* SrAuSi₃ in #107: PBE calculated band gap 0.00 eV; vs measured: band gap 0 eV (BaNiSn3 type, a metal, no gap)
* LaAgO₂ in #194: r2SCANh calculated band gap 4.06 eV
* MnSnO₃(OH) in #9: r2SCAN+rVV10 calculated band gap 0.67 eV
* WO₃ in #62: HSE06 calculated band gap 2.61 eV; vs measured: WO3 (phase not stated): band gap 2.7 eV (indirect, approximate)